With r2SCAN meta-GGA, we obtain for an O atom (bonded to 4 Zn; 3.22 Å from the defect) at an O vacancy (charge +2; the missing O was bonded to 2 Ga and 1 Zn; nearest metals Ga at 1.8 Å, Zn at 2.0 Å, Ga at 2.7 Å, Zn at 3.0 Å and Zn at 3.5 Å) in amorphous In-Ga-Zn oxide (In:Ga:Zn = 1:3:6) (remark: not checked against measurements; a learned potential made the glass; includes a lasting rearrangement of the glass; without the cell's charged background, about 0.2 eV higher per unit of positive charge; with the core hole its sign may differ) an initial-state oxygen 1s core-electron binding energy minus its mean value in the film without defects of 0.08 eV and an initial-state O 1s core-level shift (CLS) from the same atom's binding energy in the pristine structure of 0.34 eV.
With r2SCAN meta-GGA, we obtain for an O atom (bonded to 3 In and 1 Zn; 3.67 Å from the defect) at interstitial H (charge +1; as a hydroxyl; nearest metals Zn at 2.3 Å, In at 2.6 Å, In at 2.7 Å, In at 2.8 Å and In at 2.9 Å) in a-In–Ga–Zn–O with cation ratio In:Ga:Zn = 5:1:3 (remark: not checked against measurements; a learned potential made the glass; without the cell's charged background, about 0.2 eV higher per unit of positive charge; with the core hole its sign may differ) an initial-state oxygen 1s core-electron binding energy minus its mean value in the film without defects of -0.20 eV and an initial-state O 1s core-level shift (CLS) from the same atom's binding energy in the pristine structure of -0.12 eV.
Calculations on an O atom (bonded to 1 In and 2 Ga; 3.27 Å from the defect) at an O vacancy (charge +2; the missing O was bonded to 3 In and 1 Ga; nearest metals In at 2.4 Å, In at 2.4 Å, In at 2.7 Å, Ga at 3.0 Å and Ga at 3.5 Å) in amorphous oxide of In and Ga in the atomic ratio 3:1 with r2SCAN meta-GGA (remark: not checked against measurements; a learned potential made the glass; includes a lasting rearrangement of the glass; without the cell's charged background, about 0.2 eV higher per unit of positive charge; with the core hole its sign may differ) yield an initial-state oxygen 1s core-electron binding energy minus its mean value in the film without defects of -0.03 eV and an initial-state O 1s core-level shift (CLS) from the same atom's binding energy in the pristine structure of -0.07 eV.
With r2SCAN meta-GGA, we obtain for an O atom (bonded to 1 Ga and 2 Zn; 3.62 Å from the defect) at an O vacancy (charge +2; the missing O was bonded to 4 Zn; nearest metals Zn at 2.2 Å, Zn at 2.6 Å, Zn at 3.0 Å, Ga at 3.1 Å and Zn at 3.2 Å) in amorphous oxide of Ga and Zn in the atomic ratio 1:2 (remark: not checked against measurements; a learned potential made the glass; without the cell's charged background, about 0.2 eV higher per unit of positive charge; with the core hole its sign may differ) an initial-state oxygen 1s core-electron binding energy minus its mean value in the film without defects of -0.80 eV and an initial-state O 1s core-level shift (CLS) from the same atom's binding energy in the pristine structure of -0.04 eV.
Calculations on an O atom (bonded to 1 In and 2 Ga; 3.48 Å from the defect) at an O vacancy (charge 0; the missing O was bonded to 1 In and 1 Ga; nearest metals In at 1.6 Å, Ga at 1.6 Å, In at 3.2 Å, Zn at 3.6 Å and Ga at 3.8 Å) in InGaZnO<sub>4</sub> (amorphous, low density, 4.75 g/cm³) with r2SCAN meta-GGA (remark: not checked against measurements; a learned potential made the glass; with the core hole its sign may differ) yield an initial-state oxygen 1s core-electron binding energy minus its mean value in the film without defects of -0.04 eV and an initial-state O 1s core-level shift (CLS) from the same atom's binding energy in the pristine structure of -0.14 eV.
With r2SCAN meta-GGA, we obtain for an O atom (bonded to 3 Ga; 3.99 Å from the defect) at interstitial H (charge +1; as a hydroxyl; nearest metals Ga at 2.2 Å, Zn at 2.4 Å, Zn at 2.5 Å, Zn at 2.6 Å and Ga at 2.7 Å) in amorphous oxide of Ga and Zn in the atomic ratio 1:1 (remark: not checked against measurements; a learned potential made the glass; without the cell's charged background, about 0.2 eV higher per unit of positive charge; with the core hole its sign may differ) an initial-state oxygen 1s core-electron binding energy minus its mean value in the film without defects of -0.22 eV and an initial-state O 1s core-level shift (CLS) from the same atom's binding energy in the pristine structure of 0.05 eV.
Calculations on an O atom (bonded to 3 Ga; 4.00 Å from the defect) at interstitial H (charge -1; as H on metal; nearest metals Ga at 1.6 Å, Ga at 2.4 Å, Ga at 2.6 Å, Ga at 2.9 Å and Ga at 2.9 Å) in Ga<sub>2</sub>O<sub>3</sub> (amorphous) with r2SCAN meta-GGA (remark: not checked against measurements; a learned potential made the glass; the structure isn't a minimum in HSE06; usually not the lowest form at this charge; without the cell's charged background, about 0.2 eV higher per unit of positive charge; with the core hole its sign may differ) yield an initial-state oxygen 1s core-electron binding energy minus its mean value in the film without defects of 0.52 eV and an initial-state O 1s core-level shift (CLS) from the same atom's binding energy in the pristine structure of 0.06 eV.
Calculations on an O atom (bonded to 3 In; 3.65 Å from the defect) at an O vacancy (charge +2; the missing O was bonded to 1 In, 1 Ga and 1 Zn; nearest metals Zn at 2.1 Å, Ga at 2.4 Å, In at 2.5 Å, In at 3.0 Å and Zn at 3.0 Å) in a-In–Ga–Zn–O with cation ratio In:Ga:Zn = 4:2:3 with r2SCAN meta-GGA (remark: not checked against measurements; a learned potential made the glass; without the cell's charged background, about 0.2 eV higher per unit of positive charge; with the core hole its sign may differ) yield an initial-state oxygen 1s core-electron binding energy minus its mean value in the film without defects of -0.45 eV and an initial-state O 1s core-level shift (CLS) from the same atom's binding energy in the pristine structure of 0.04 eV.
Calculations on an O atom (bonded to 2 In, 1 Ga and 1 Zn; 3.00 Å from the defect) at an O vacancy holding two H (charge 0; as two H on metals; the missing O was bonded to 1 In and 2 Ga; nearest metals Ga at 1.8 Å, In at 2.1 Å, Ga at 2.5 Å, Zn at 3.3 Å and Ga at 3.4 Å) in a-In–Ga–Zn–O with cation ratio In:Ga:Zn = 2:3:1 with r2SCAN meta-GGA (remark: not checked against measurements; a learned potential made the glass; with the core hole its sign may differ) yield an initial-state oxygen 1s core-electron binding energy minus its mean value in the film without defects of 0.44 eV and an initial-state O 1s core-level shift (CLS) from the same atom's binding energy in the pristine structure of -0.10 eV.
Calculations on an O atom (bonded to 3 In; 3.24 Å from the defect) at interstitial H (charge +1; as a hydroxyl; nearest metals In at 2.4 Å, In at 2.6 Å, In at 2.8 Å, In at 2.9 Å and In at 3.4 Å) in amorphous In-Ga-Zn oxide (In:Ga:Zn = 3:1:2) with r2SCAN meta-GGA (remark: not checked against measurements; a learned potential made the glass; without the cell's charged background, about 0.2 eV higher per unit of positive charge; with the core hole its sign may differ) yield an initial-state oxygen 1s core-electron binding energy minus its mean value in the film without defects of -0.22 eV and an initial-state O 1s core-level shift (CLS) from the same atom's binding energy in the pristine structure of 0.02 eV.
With r2SCAN meta-GGA, we obtain for an O atom (bonded to 1 In, 1 Ga and 1 Zn; 2.89 Å from the defect) at an O vacancy holding one H (charge -1; as H on metal; the missing O was bonded to 4 In; nearest metals In at 1.9 Å, In at 2.4 Å, In at 2.7 Å, In at 2.9 Å and In at 3.5 Å) in a-In–Ga–Zn–O with cation ratio In:Ga:Zn = 2:1:1 (remark: not checked against measurements; a learned potential made the glass; it may ionize in a larger cell; metals trap two of the electrons, and in HSE06 such forms are almost never as stable as charge +1; without the cell's charged background, about 0.2 eV higher per unit of positive charge; with the core hole its sign may differ) an initial-state oxygen 1s core-electron binding energy minus its mean value in the film without defects of -0.06 eV and an initial-state O 1s core-level shift (CLS) from the same atom's binding energy in the pristine structure of 0.18 eV.
With r2SCAN meta-GGA, we obtain for an O atom (bonded to 1 In and 3 Zn; 3.51 Å from the defect) at an O vacancy (charge +2; the missing O was bonded to 3 In; nearest metals In at 2.1 Å, In at 2.3 Å, In at 2.9 Å, Zn at 2.9 Å and Zn at 3.1 Å) in amorphous oxide of In and Zn in the atomic ratio 1:5 (remark: not checked against measurements; a learned potential made the glass; includes a lasting rearrangement of the glass; without the cell's charged background, about 0.2 eV higher per unit of positive charge; with the core hole its sign may differ) an initial-state oxygen 1s core-electron binding energy minus its mean value in the film without defects of -0.25 eV and an initial-state O 1s core-level shift (CLS) from the same atom's binding energy in the pristine structure of -0.40 eV.
Calculations on an O atom (bonded to 2 In and 1 Ga; 1.52 Å from the defect) at interstitial H (charge +1; as a hydroxyl; nearest metals Ga at 2.3 Å, Ga at 2.3 Å, Zn at 2.7 Å, In at 2.8 Å and Zn at 3.0 Å) in a-In–Ga–Zn–O with cation ratio In:Ga:Zn = 2:1:2 with r2SCAN meta-GGA (remark: not checked against measurements; a learned potential made the glass; without the cell's charged background, about 0.2 eV higher per unit of positive charge; with the core hole its sign may differ) yield an initial-state oxygen 1s core-electron binding energy minus its mean value in the film without defects of 0.17 eV and an initial-state O 1s core-level shift (CLS) from the same atom's binding energy in the pristine structure of 0.68 eV.
With r2SCAN meta-GGA, we obtain for an O atom (bonded to 2 In, 1 Ga and 1 Zn; 3.35 Å from the defect) at an O vacancy (charge 0; the missing O was bonded to 1 In, 1 Ga and 1 Zn; nearest metals Zn at 1.5 Å, Ga at 1.7 Å, In at 2.7 Å, Zn at 3.2 Å and Zn at 3.4 Å) in a-In–Ga–Zn–O with cation ratio In:Ga:Zn = 5:1:6 (remark: not checked against measurements; a learned potential made the glass; it may ionize in a larger cell; with the core hole its sign may differ) an initial-state oxygen 1s core-electron binding energy minus its mean value in the film without defects of -0.28 eV and an initial-state O 1s core-level shift (CLS) from the same atom's binding energy in the pristine structure of -0.40 eV.
Calculations on an O atom (bonded to 3 Ga; 3.64 Å from the defect) at interstitial H (charge -1; as a hydroxyl; nearest metals Ga at 2.4 Å, Ga at 2.4 Å, Ga at 2.5 Å, Ga at 2.5 Å and Ga at 2.6 Å) in amorphous oxide of Ga and Zn in the atomic ratio 2:1 with r2SCAN meta-GGA (remark: not checked against measurements; a learned potential made the glass; metals trap two of the electrons, and in HSE06 such forms are almost never as stable as charge +1; without the cell's charged background, about 0.2 eV higher per unit of positive charge; with the core hole its sign may differ) yield an initial-state oxygen 1s core-electron binding energy minus its mean value in the film without defects of -0.34 eV and an initial-state O 1s core-level shift (CLS) from the same atom's binding energy in the pristine structure of -1.20 eV.
With r2SCAN meta-GGA, we obtain for an O atom (bonded to 2 In and 2 Zn; 3.97 Å from the defect) at an O vacancy holding one H (charge -1; as H on metal; the missing O was bonded to 3 In and 1 Zn; nearest metals Zn at 1.8 Å, In at 1.8 Å, In at 2.2 Å, Zn at 2.9 Å and In at 3.2 Å) in amorphous oxide of In and Zn in the atomic ratio 2:1 (remark: not checked against measurements; a learned potential made the glass; it may ionize in a larger cell; metals trap two of the electrons, and in HSE06 such forms are almost never as stable as charge +1; without the cell's charged background, about 0.2 eV higher per unit of positive charge; with the core hole its sign may differ) an initial-state oxygen 1s core-electron binding energy minus its mean value in the film without defects of -0.08 eV and an initial-state O 1s core-level shift (CLS) from the same atom's binding energy in the pristine structure of -0.14 eV.